Calculated properties

| formula | case | method | remark | lower limit of the base-10 logarithm of the rate of uptake on TiN(100) relative to that on SiO₂ at 150 °C | lower limit of the base-10 logarithm of the rate of uptake on TiN(100) relative to that on SiO₂ at 250 °C | lower limit of the base-10 logarithm of the rate of uptake on TiN(100) relative to that on SiO₂ at 350 °C | upper estimate of the log10 relative uptake rate, TiN (100) versus SiO₂, at 150 °C | upper estimate of the log10 relative uptake rate, TiN (100) versus SiO₂, at 250 °C | upper estimate of the log10 relative uptake rate, TiN (100) versus SiO₂, at 350 °C |
|---|---|---|---|---|---|---|---|---|---|
| bare TiN(100) versus amorphous SiO2 with 4.1 OH per nm² | initial uptake of tricarbonyl(trimethylenemethane)ruthenium after the inhibitor butyl(dimethylamino)dimethylsilane (100 Pa; a full layer wherever it stays), precursor at 10 Pa | transition-state theory on r2SCAN+rVV10 (no better than guessing on published processes) | this method missed its lab check on sticking probabilities; first steps on ideal surfaces, not a film's selectivity; one patch of a glass that a learned potential made; the limits are for a further step that takes 1 s or no time; the reference surface relaxed to a lower form; the slab has a lower form; this approach missed its lab check on selectivity; uptake on SiO2 is rough | 18.5 | 12.8 | 8.9 | 21.3 | 21.0 | 20.5 |